{"formula": "rhombohedral ordered Ge0.625Sn0.375", "sg": "R3m", "xc": "MACE-MPA-0 (machine-learned potential)", "lowest optical phonon at the zone centre (negative if imaginary) [cm⁻¹]": 32.83}
{"formula": "rhombohedral H6LuRh", "sg": "R-3m", "xc": "SG4", "lowest optical phonon at the zone centre (negative if imaginary) [cm⁻¹]": 67.18, "mean electronic relative permittivity": 9.578, "long-wavelength refractive index (mean over directions)": 3.095}